With LAK on r2SCAN geometries, we obtain for a Zn atom (bonded to 4 O; 2.87 Å from the defect) at interstitial H (charge -1; as H on metal; nearest metals Zn at 1.8 Å, In at 1.9 Å, Ga at 2.9 Å, Zn at 2.9 Å and In at 3.1 Å) in amorphous indium gallium zinc oxide with an atomic ratio of In:Ga:Zn = 1:4:1 (remark: such values missed their lab check; a learned potential made the glass; usually not the lowest form at this charge) a quadrupole coupling C_Q of ⁶⁷Zn of 15.8 MHz. With RPBE//r2SCAN+rVV10, we obtain for the etch step (*O)SiF3 + CF3(g) → *O• + SiF3(CF3)(g) (CF3• breaking the last Si-O back bond, from the Si side; once the site has reacted with 2 HF) on amorphous SiO₂ with 4.1 F/nm² (initial bond lengths at one Si site: Si–F 1.56, 1.57, 1.57 Å, Si–O 1.60 Å, cell area 1.45 nm²) (remark: r2SCAN+rVV10 missed its lab check on barriers; a lower path may exist; one patch of a glass that a learned potential made; one site of one small amorphous model; semilocal DFT tends to lower or remove radicals' barriers; the surface is metastable, as it has a lower form) an activation barrier (from the adsorbed state) of 2.74 eV and a transition-state energy (relative to the separated reactants) of 3.12 eV. With ωB97M-V/C-PCM//B3LYP-D4, we obtain for the aqueous cleavage of the Si-H bond of Si-H on the dimer of a nine-atom cage cut from Si(100) and capped with H (a cluster model of silicon) by F⁻ (3 extra explicit H2O, [etchant] = 1 M, associative pathway) (remark: this method missed its lab check; the change with temperature is unreliable) a log10 of the Eyring rate per bond in s⁻¹ (80 °C, 1 mol/L of etchant) of -9.0. Calculations on an N atom (in C8H24N4Ta; bonded to 2 C and Ta; N-C 1.45 Å, N-Ta 2.00 Å; one of 2 alike) of reacted Ta(NMe2)5 (split into C8H24FN4Ta (with F from the slab, with no bond to the surface) and C2H6N (on Si)) on Si(100)-(2×1) with two F atoms per dimer, one at each end (θ = 0.85 nm⁻²) with r2SCAN ΔSCF on r2SCAN+rVV10 geometries (remark: its lab check passed, but had no case like this; other products may be lower) yield a core-level N 1s binding energy (from the vacuum level of the adsorbate-free surface, calibrated to one measured line) of 403.67 eV. With DFT-HSE06, we obtain for C on O's site next to interstitial Cu in alpha-Al2O3 [R-3c] (charge +1, spin 1, about C1 symmetry, nucleus: Cu with 1 C at 1.89 Å, 5 O at 1.98 to 2.11 Å and 2 Al at 2.21 to 2.27 Å, part of the defect, 1.89 Å from the atom with the most spin) (remark: transition-metal guests' couplings missed their lab check; much of the isotropic part may be the PAW potential's error; the orbital term is left out, and may be large) an isotropic ⁶³Cu hyperfine coupling a of 116 MHz. With DLPNO-CCSD(T)/CBS//B3LYP-D4 plus ωB97M-V/SMD solvation, we obtain for the aqueous Si-H bond oxidation of Si(OH)₃-H by H₂O₂ (with HCl) (microsolvated by 3 additional waters, 1 M etchant with its components preassociated, oxidation via a stepwise route) (remark: this method missed its lab check) a Gibbs energy of the reactant complex relative to the separated reactants (25 °C) of 18.0 kJ/mol, a Gibbs energy of the first transition state relative to the separated reactants (Si-O forms and 2 H transfers, 25 °C) of 68.0 kJ/mol, a Gibbs energy of the intermediate relative to the separated reactants (adduct, 25 °C) of 47.5 kJ/mol, a Gibbs energy of the second transition state relative to the separated reactants (H-O forms, Si-H breaks, O-O breaks and 2 H transfers, 25 °C) of 107.3 kJ/mol and a Gibbs energy of the product complex relative to the separated reactants (25 °C) of -454.8 kJ/mol. Calculations on a Va_Ge-In_Ge pair in diamond-cubic germanium [Fd3̄m, No. 227] (M_tot = 1 μ_B at q = -2, M_tot = 0 μ_B at q = -3) with DFT-HSE06 (remark: it has rearranged away from the named sites; depends on the cell's size; such values missed their lab check) yield an emission width at 0 K (electron capture at charge -2) of 0.05 eV and an emission width at 0 K (hole capture at charge -3) of 0.05 eV. Calculations on the reaction of GeH₂(SiH₃)–SiH₃ (model compound for SiGe) with HF and the H₃O⁺ ion that cleaves the Ge–Si linkage in water (cluster + 3 explicit waters, 1 mol dm⁻³ etchant as a preassociated complex, dissociative) with r2SCAN-D4/SMD//B3LYP-D4 (remark: this method missed its lab check; ωB97M-V's barriers for Ge and SiGe are far above those from measured etch rates) yield a Gibbs energy barrier at 25 °C (largest rise from the reactants or any minimum reached first) of 178.3 kJ/mol and a log10 of the Eyring rate per bond in s⁻¹ (25 °C, 1 mol/L of preassociated etchant) of -18.4.